First-principles data

formula & case & functional & remark & Bader charge of the reacting W atom at the transition state [e] & Bader charge of the reacting B atom at the transition state [e] & Bader charge of the reacting H atom at the transition state [e] \\
\hline
clean W(110) & reaction B2H6 → H* + B2H5* (dissociative adsorption), 1.13 nm² cell & r²SCAN+rVV10 & other bonds change too; the saddle covers only a later part of the step & 0.26 & 0.68 & -0.31 \\